Calculated properties

Compound, Symmetry, System, Theory, Remark, net magnetic moment μ [μ_B/atom]
Zr3FeZn2, P4/mmm, -, LDA, -, 0.08
NiRhF6, "R-3, rhombohedral", on the lattice of ZnRhF6, PBEsol, -, 0.37
CsCl-type iron monoaluminide, -, -, LDA, -, 0.32
HfVSi2O7, "C2, monoclinic", -, TM, -, 0.27
MnGa4, "Im-3m, cubic", +1% biaxial strain in the (111) plane, r2SCAN, -, 0.00
Mn2Co3Ga, Cmmm, -, AM05, -, 1.37
tetranickel nitride, "Pm-3m, cubic", -2.4% biaxial strain in the (001) plane, optB86b-vdW+SOC, -, 0.23
VNi2Pd, P4/mmm, -, r2SCAN, -, 0.29
VTiS3Se, P3m1, -, r2SCAN+D3(BJ), -, 0.17
Ni2As2O7, C2/m, at 15 GPa, PBEsol, -, 0.36
Fe7Al2, "P-3m1, trigonal", -, WC, -, 1.52
Gd4O4SeS, "C2/m, monoclinic", -, PBEsol, -, 2.80
Mn3HgTe4, "P1, triclinic", -, HSE12s, -, 0.00
V2MoFe, "F-43m, cubic", -, WC, -, 0.14
CrFe4, "I4/mmm, tetragonal", -, TM, doubtful, 1.62
ordered Fe2Sb0.5As0.5, "Imma, orthorhombic", -, PBEsol, -, 1.36
Cu2CdVS2Se2, "Fmm2, orthorhombic", -, HSE06, -, 0.12
RuTiAl, "I4mm, tetragonal", -, PBEsol, -, 0.20
FeNiP, P-62m, -, LDA+SOC, -, 0.40
ordered CuBr1.5Cl0.5, "Pm, monoclinic", on the lattice of Ag2Br3Cl, PBEsol+D3(BJ), -, 0.15
La2Mn2O3S2, "I4/mmm, tetragonal", on the lattice of La2Fe2O3S2, PBEsol, -, 0.83
CuGeF6, "P-1, triclinic", -0.5% biaxial strain in the (001) plane, HSE06, -, 0.12
SrMn2Sn2, "I4/mmm, tetragonal", -, LDA, -, 0.00
copper metavanadate, "P-1, triclinic", -1% uniaxial strain along [001], PBEsol, -, 0.11